Within ωB97M-V//ωB97X-D3(BJ), the gas-phase dissociative electron attachment e⁻ + TeBr(NH2) → Te(NH2) + Br⁻ (remark: not checked against measurements) is found to have a 0 K thermochemical limit for the reaction of -1.05 eV. the N_O defect in a-In-Ga-Zn-O with a cation ratio of In:Ga:Zn = 5:1:6 (at an O site originally bonded to Zn at 1.97 Å, In at 2.05 Å, In at 2.12 Å, Zn at 2.33 Å, Fermi level at the conduction band minimum, against ½N2 and ½O2) was studied in r2SCAN (remark: a learned potential made the glass; not checked against measurements, and a related check on crystals missed; a single hole may be bound too weakly; one site in one model), where its formation energy in charge state 0 equals 4.52 eV. Within r2SCAN+rVV10, an m-HfO2 (001) slab in vacuum (P21/c, 2 cation layers) (with 2 H2O taken up on each face per 26 Å² cell) (remark: not checked against measurements) is found to have a ΔE vs. bulk m-phase (P21/c) and free H2O at 0 K of -38.2 meV per cation. Within HSE06 on r2SCAN geometries, the (111) CTB in gallium phosphide GaP [No. 216] (a rotation twin, under 2% tensile biaxial strain in the plane) is found to have an electron potential energy discontinuity at the fault, positive if higher on the cation-face side of 0.006 eV. Within optB88-vdW//rev-vdW-DF2, Nb3I8 [R-3m] (remark: not checked against measurements; open d shells are described poorly without a U) is found to have a free energy of formation at 200 °C from solid niobium and I2 gas at 1 bar, with harmonic phonons of -0.571 eV per atom, a free energy of formation at 300 °C from solid niobium and I2 gas at 1 bar, with harmonic phonons of -0.508 eV per atom and a free energy of formation at 400 °C from solid niobium and I2 gas at 1 bar, with harmonic phonons of -0.446 eV per atom. gaseous TaCl2Br2⁺ (singlet, cation of: dibromodichlorotantalum) was studied in ωB97X-D3(BJ), where its zero-point energy equals 0.132 eV, its lowest harmonic wavenumber ν̃_min equals 83 1/cm and its highest ν_harm equals 478 1/cm. Within r2SCAN, one impact of a neutral 25 eV Ar atom on Si(100)-(2×1), with one F on each dimer atom (incident along the normal, on a line that passes 1.31 Å from Si 2.5 Å below the top and 0.63 Å from Si 3.9 Å below the top, slab at 0 K) (remark: not checked against measurements; one trajectory, not a mean) is found to have a lasting energy change (of the relaxed slab holding the Ar and whatever left it, at rest, over the untouched slab and the free projectile) of 5.05 eV. Within scalar-relativistic r2SCAN, an isolated pair of neutral Na and Au atoms (lowest electronic state found, relative to the separate atoms) (remark: not checked against measurements) is found to have a potential energy of interaction with the atoms 0.25 Å apart of 8281.0 eV, a potential energy of interaction with the atoms 0.3 Å apart of 5301.2 eV, a potential energy of interaction with the atoms 0.35 Å apart of 3566.2 eV, a potential energy of interaction with the atoms 0.4 Å apart of 2495.4 eV, a potential energy of interaction with the atoms 0.45 Å apart of 1789.4 eV and a potential energy of interaction with the atoms 0.5 Å apart of 1303.2 eV. A complex of substitutional arsenic on the silicon site and substitutional aluminum on the silicon site in α-quartz SiO2 (charge +1, spin 1/2, about C1 symmetry, nucleus: O with 1 Si at 1.61 Å and 1 Al at 1.70 Å, 2.72 Å from the atom with the most spin) was studied in HSE06 (remark: HSE06, which gave the structure, may spread the hole too far), where its p contribution to the site's PAW-sphere spin magnetisation equals 0.096 electrons. Within a mean-field microkinetic model on RPBE//rev-vdW-DF2 (worse than guessing on published processes), Rh thermal ALD on Rh(211) with Rh(C2H4)2(acac) as precursor and N2H4 as co-reactant (doses: 10 Pa for 2 s then 100 Pa for 10 s, with 5 s purges, acac: acetylacetonate) (remark: this model missed its lab check; every site acts as a step edge in the model; the model has no sink for the precursor's carbon, so any that stays limits growth; no growth of Rh, with solid C favoured; that may be false, as this functional puts deposition too far uphill; not yet steady) is found to have a net Rh GPC at 100 °C of 0.0068 atoms/nm². Within RPBE, substitutional silicon on the aluminum site in Cu-Al compound CuAl2 [No. 140] (remark: not checked against measurements) is found to have a formation energy relative to the most stable Si site in the extreme Cu-rich limit, where a native defect has zero formation energy of 0.00 eV, a formation energy relative to the most stable Si site in the extreme Al-rich limit, where a native defect has zero formation energy of 0.35 eV and a defect formation energy relative to the lowest-energy Si site, with chemical potentials halfway between their extremes of 0.00 eV. an isolated neutral Ne–Rh atom pair (lowest electronic state found, spin-unrestricted) was studied in scalar-relativistic ωB97M-V (remark: unlike r2SCAN's), where its 2M_S at R = 2 Å equals 1, its 2M_S at R = 2.2 Å equals 1, its 2M_S at R = 2.4 Å equals 1 and its 2M_S at R = 2.8 Å equals 1. the transition state of the gas-phase oxidative addition IrCp(CO) + SiH2Cl2 → IrH(SiHCl2)Cp(CO) (triplet path) was studied in ωB97X-D3(BJ), where its interatomic distance R(Si-H) of the cleaving bond equals 1.54 angstrom, its Mayer bond order for the Si-H bond being cleaved equals 0.76, its length of the developing iridium–silicon bond equals 2.70 angstrom, its MBO(Ir···Si) for the bond being formed equals 0.37, its length of the developing iridium–hydrogen bond equals 1.92 angstrom and its MBO(Ir···H) for the bond being formed equals 0.19. Nickel diffusing by the vacancy mechanism in tantalum carbide TaC [No. 225] (on Ta's site, paired with a vacancy of Ta) was studied in HSE06 on r2SCAN geometries (remark: not checked against measurements; a lower path may be missing; a hybrid on so coarse a k-mesh is unreliable in a metal; activation energies built on it missed their lab check), where its barrier to long-range 3D migration equals 4.86 eV. An In atom (bonded to 5 O; 3.37 Å from the defect) at interstitial H (charge -1; as H on metal; nearest metals Zn at 1.7 Å, Ga at 1.8 Å, In at 2.6 Å, Ga at 3.2 Å and Zn at 3.2 Å) in a-InGaZnO (In:Ga:Zn = 3:1:2) was studied in LAK on r2SCAN geometries (remark: such values missed their lab check, which had only other elements; a learned potential made the glass; usually not the lowest form at this charge), where its ¹¹⁵In nuclear quadrupole coupling constant (C_Q) equals 137 MHz. Within LDA, Hf0.5Zr0.5O2:Cd (Pca2₁, 3.12% cation-site substitution, 1.56% of O sites vacant for charge balance) (stress-free, one quasi-random Zr16Hf15CdO63 cell) (remark: not checked against measurements) is found to have a ⟨ε∞⟩ of 5.31.